First-principles data

Within r2SCAN meta-GGA, the orthorhombic Ba2EuZn2 (010) surface in Cmcm (remark: on (010), next to Ba and Zn) is found to have a r2SCAN activation energy for dissociation of adsorbed N2 of 1.17 eV, a N2 dissociated-state energy with the fragments next to each other (r2SCAN meta-GGA) of -2.24 eV and a transition-state energy ETS for dissociative adsorption of N2 (r²SCAN) of -0.23 eV.